Simulation summary

r²SCAN+SOC predicts that In_Mg^0 (next to 2 In and 10 Mg) in InMg7 in C2/m, monoclinic (32-atom supercell) has a density of states within about 0.4 eV of the Fermi level of 0.383 states/eV per atom.